- SnGe3Se3Te (space group Pm): r²SCAN+rVV10 volume 26.0 Å3/atom
- Pd$_3$Sn$_4$ (space group C2/m): HSE06 hybrid DFT volume 20.4 Å3/atom